Calculations on a Zn atom (bonded to 4 O; 2.30 Å from the defect) at an O vacancy holding two H (charge +2; as one H on metal and a hydroxyl; the missing O was bonded to 2 In and 2 Zn; nearest metals In at 2.1 Å, Zn at 2.1 Å, Zn at 2.4 Å, In at 2.8 Å and Zn at 3.0 Å) in amorphous indium-zinc oxide (1:2 In:Zn) with LAK on r2SCAN geometries (remark: such values missed their lab check; a learned potential made the glass) yield a ⁶⁷Zn quadrupolar coupling constant C_Q of -26.7 MHz.

Calculations on a Zn atom (bonded to 4 O at 1.96 to 2.01 Å) in amorphous indium-zinc oxide (1:5 In:Zn) (defect-free quenched configuration #5) with HSE06 on r2SCAN geometries (remark: such values missed their lab check; a learned potential made the glass; the sign means little, as η is near 1) yield a ⁶⁷Zn quadrupolar coupling constant C_Q of -12.2 MHz.

With HSE06 on r2SCAN geometries, we obtain for a Zn atom (bonded to 4 O at 1.90 to 2.12 Å) in amorphous gallium-zinc oxide (1:5 Ga:Zn) (defect-free quenched configuration #5) (remark: such values missed their lab check; a learned potential made the glass) a ⁶⁷Zn quadrupolar coupling constant C_Q of 24.5 MHz.

With DFT-r2SCAN, we obtain for a Zn atom (bonded to 5 O; 3.71 Å from the defect) at an O vacancy with one H 3.8 Å away (charge -1; as H on metal; the missing O was bonded to 2 Ga and 1 Zn; the metals nearest to the vacant site are Zn at 1.7 Å, Ga at 1.8 Å, Zn at 2.1 Å, Zn at 2.4 Å and Zn at 2.8 Å) in amorphous gallium-zinc oxide (1:2 Ga:Zn) (remark: such values missed their lab check; a learned potential made the glass; metals trap two of the electrons, and in HSE06 such forms are almost never as stable as charge +1) a ⁶⁷Zn quadrupolar coupling constant C_Q of -19.7 MHz and a quadrupole asymmetry parameter η of 0.53.

With LAK on r2SCAN geometries, we obtain for a Zn atom (bonded to 4 O; 3.78 Å from the defect) at an O vacancy holding one H (charge +1; as H on metal; the missing O was bonded to 2 Ga and 1 Zn; nearest metals Ga at 1.8 Å, Zn at 2.0 Å, Ga at 2.8 Å, Ga at 3.5 Å and Ga at 3.6 Å) in amorphous gallium-zinc oxide (1:1 Ga:Zn) (remark: such values missed their lab check; a learned potential made the glass) a ⁶⁷Zn quadrupolar coupling constant C_Q of 36.4 MHz.